Simulation summary

According to r²SCAN, Hf₃Sn₂Zr₂ (C2/m) has an EFG V_zz (Zr) of -4.30 ×10²¹ V/m², an electric field gradient asymmetry η at the zirconium nucleus of 0.23, an absolute value of the nuclear quadrupole coupling constant of zirconium of 18.3 MHz, a highest ν_NQR(Zr) of 5.43 MHz, an EFG V_zz (Sn) of -4.09 ×10²¹ V/m² and an electric field gradient asymmetry η at the tin nucleus of 0.68.

According to r²SCAN, HfY₄Zn₅ (P4/mmm) has an E_f of -0.33 eV atom⁻¹.

According to r2SCAN shifted to the HSE06 gap, O₂PoY₂ (I4/mmm) has a long-wavelength index of refraction of 2.69, an electronic dielectric constant of 7.26, a n(589 nm) of 3.05, a long-wavelength refractive-index anisotropy of 0.351, a Δn(589 nm) of 0.651 and a direct absorption onset at α = 1 μm⁻¹ of 2.39 eV.

At the r²SCAN level, Co₁₄NiPd (Amm2) shows a density of states at the Fermi energy of 0.82 per eV per atom.

According to r2SCAN+U, K2Ni2Mo3O12 (P21/c) has a magnetization M of 0.00 μB per atom.

At the r²SCAN level, Pd₃Zn₄ (Immm) shows an abs. cross section per particle volume (small sphere in water, 400–700 nm) of 26 μm²/μm³ and an abs. cross section per particle volume (small sphere in water, 700–1350 nm) of 4.0 μm²/μm³.

At the r2SCAN+rVV10 level, La3MgO (Pm-3m) shows an abs. cross section per particle volume (small sphere in water, 400–700 nm) of 26 μm²/μm³ and an abs. cross section per particle volume (small sphere in water, 700–1350 nm) of 5.8 μm²/μm³.

At the r²SCAN level, Ti2Nb3Pd (P-1) shows a saturation magnetisation μ_0M_s of 0.012 T and a Fermi-level spin polarization of -1 %.

According to r²SCAN, IrRuSi₂Y (I-4m2) has a first-neighbor distance r(Ir–Si) of 2.38 Å, a first-neighbor distance r(Ru–Si) of 2.38 Å and a first-neighbor distance r(Y–Si) of 3.16 Å.

At the r²SCAN level, NaO₆PbTi₂ (C2/c) shows a N(E_F) including spin-orbit coupling of 0.16 per eV per atom.

According to r²SCAN, Al₂MgSi₂ (P-3m1) has an ω_p of 1.85 eV, a root-mean-square Fermi velocity of 4.33 ×10⁵ m/s, a product of resistivity and mean free path of 67.2 ×10⁻¹⁶ Ω m², a minimum plasma energy ħω_p of 1.79 eV, a largest principal value of ω_p of 1.95 eV and a resistivity scaling figure of merit ρλ for the best axis of 59.2 ×10⁻¹⁶ Ω m².

At the r²SCAN level, Sc2Pt3AuSi4 (P-4m2) shows an imaginary part of the interband dielectric function at 3 eV of 14 and an imaginary part of the interband dielectric function at 5 eV of 6.9.

At the r²SCAN level, AlIrRuV (F-43m) shows a Bader volume averaged over V sites of 8.8 Å³, a Bader volume averaged over Ru sites of 18.2 Å³, a Bader volume averaged over Ir sites of 22.3 Å³ and a Bader volume averaged over Al sites of 4.7 Å³.

According to r²SCAN, Zn(NO3)2 (Pa-3) has an EFG V_zz (Zn) of -1.21 ×10²¹ V/m², an electric field gradient asymmetry η at the zinc nucleus of 0.00, an absolute value of the nuclear quadrupole coupling constant of zinc of 3.58 MHz, a highest ν_NQR(Zn) of 1.07 MHz, an EFG V_zz (N) of -0.83 ×10²¹ V/m² and an electric field gradient asymmetry η at the nitrogen nucleus of 0.00.

At the r2SCAN+rVV10 level, BRhSr (P4/nmm) shows an EFG V_zz (Sr) of -7.08 ×10²¹ V/m², an electric field gradient asymmetry η at the strontium nucleus of 0.00, an absolute value of the nuclear quadrupole coupling constant of strontium of 52.2 MHz, a highest ν_NQR(Sr) of 8.70 MHz, an EFG V_zz (Rh) of 11.1 ×10²¹ V/m² and an electric field gradient asymmetry η at the rhodium nucleus of 0.00.

At the r²SCAN level, Pt₄Sc (Imma) shows an imaginary part of the interband dielectric function at 3 eV of 18 and an imaginary part of the interband dielectric function at 5 eV of 8.4.

At the r²SCAN level, AlAs₃Pt₇Sr₂ (I-4m2) shows a N(E_F) including spin-orbit coupling of 0.33 per eV per atom.

At the r²SCAN level, IrSr (Cmcm) shows a mean imaginary part of the interband dielectric function from 800 to 2500 nm of 11.

According to r²SCAN, LiCmOSe (P4/nmm) has an E_hull of 0.0 meV atom⁻¹, an E_coh of 5.21 eV atom⁻¹, a density of 8.15 g/cm³, a M_tot of 0.00 μB per formula unit and a formation energy with SOC of -2.510 eV atom⁻¹.

At the r²SCAN level, AuNb₃Zn (P2₁3) shows an abs. cross section per particle volume (small sphere in water, 400–700 nm) of 11 μm²/μm³ and an abs. cross section per particle volume (small sphere in water, 700–1350 nm) of 3.2 μm²/μm³.

At the r²SCAN level, Sc2Co2Cu (P4/mbm) shows a Sc magnetic moment of -0.20 Bohr magnetons and a Co magnetic moment of 1.26 Bohr magnetons.

According to r²SCAN, KO₈P₂Ru (P-1) has an antiferromagnetic transition temperature of 52 K, a magnetic transition temperature (MFA) of 213 K, a Curie–Weiss temperature of -287 K, a total magnon bandwidth W_mag of 43 meV and a max. magnon speed of 30 km/s.

At the r2SCAN+rVV10 level, I₆In₂NpRb (R3) shows a Np magnetic moment of 3.85 Bohr magnetons.

At the r2SCAN+rVV10 level, CH₄NaO₇P₂Sm (P2₁/c) shows a first-neighbor distance r(H–O) of 0.97 Å, a first-neighbor distance r(H–C) of 1.09 Å, a first-neighbor distance r(P–O) of 1.51 Å, a first-neighbor distance r(Sm–O) of 2.31 Å and a first-neighbor distance r(Na–O) of 2.34 Å.

At the r2SCAN+rVV10 level, BaOTeZn (P3m1) shows a modulus of rigidity (G) of 21.2 GPa, a modulus of elasticity of 55.7 GPa, a lateral contraction ratio ν of 0.31, a density of 5.71 g/cm³, an incompressibility K of 47.3 GPa and a universal anisotropy index A^U of 1.4.

At the r²SCAN level, Au₃BiSi (Pmn2₁) shows an E_f of 0.04 eV atom⁻¹.

According to r²SCAN, Y4Mg3Fe2 (P2/m) has an EFG V_zz (Fe) of -3.78 ×10²¹ V/m² and an electric field gradient asymmetry η at the iron nucleus of 0.32.

According to r²SCAN, AsCl₂F₆Rb₃ (C2/m) has an effective mass of holes in the b direction of 3.9 m₀ and a m*_h,∥c of 4.8 m₀.

At the r²SCAN level, SrLa2Cu2O6 (I4/mmm) shows an incompressibility of 141 GPa.

According to r²SCAN, Mg₂SnY (P4/mmm) has an EFG V_zz (Y) of 0.92 ×10²¹ V/m², an electric field gradient asymmetry η at the yttrium nucleus of 0.00, an EFG V_zz (Mg) of -1.11 ×10²¹ V/m², an electric field gradient asymmetry η at the magnesium nucleus of 0.68, an absolute value of the nuclear quadrupole coupling constant of magnesium of 5.32 MHz and a highest ν_NQR(Mg) of 1.48 MHz.

At the r²SCAN level, IrPd₄Zn₅ (P4/mmm) shows a Bader volume averaged over Ir sites of 18.1 Å³, a Bader volume averaged over Pd sites of 16.5 Å³ and a Bader volume averaged over Zn sites of 10.8 Å³.

At the r²SCAN level, Cs₂GeO₁₂Te₃ (R-3m) shows an energy offset between the first and second valence bands of 0.06 eV.